Simulation summary

WSeO6 (space group Fm-3m) was studied in PBEsol, where its density equals 6.149 g/cm³, its mean distance to the nearest neighbour equals 1.776 Å, its lattice constant a equals 7.291 Å and its mean distance from the Se site to its 5 nearest neighbours equals 1.761 Å.

NiLi3B3O7 (space group P-1) was studied in PBE+U, where its volume equals 10 Å³/atom.